At the r2SCAN+U with spin-orbit coupling level, Tl2Ni2O7 (Fd-3m) (temperature: 900, doping: 19) shows a conductivity mass of electrons (n = 10¹⁹ cm⁻³, T = 900 K) of 6.30 m₀, an n-type PF_max (900 K, τ = 10 fs) of 47.2 μW/(cm K²), a peak thermoelectric power factor (PF) for electrons along the most favorable axis at 900 K with a constant relaxation time of 10 fs of 47.2 μW/(cm K²), a transport effective mass at a hole density of 10¹⁹ cm⁻³ and 900 K of 6.93 m₀, a (S²σ)_max for hole doping (CRTA, τ = 10 fs, T = 900 K) of 35.2 μW/(cm K²) and a maximum p-type power factor along the best axis at 900 K (τ = 10 fs) of 35.2 μW/(cm K²).